* cesium scandium bromide Cs₂ScBr₅ (P4/mmm, no. 123): HSE12s (remark: doubtful) hole effective mass (harmonic mean over directions) 1.363 m_0
* B3 MgTe, at 1.5 gigapascals: BLYP hole effective mass (harmonic mean over directions) 0.434 m_0
* B₂Ba₂CaSe₆ (C2/m, no. 12): LDA hole effective mass (harmonic mean over directions) 0.526 m_0
* C₅H₆IN₃O₂ (P2₁2₁2₁, no. 19), at 1 gigapascals: LDA (remark: doubtful) hole effective mass (harmonic mean over directions) 6.872 m_0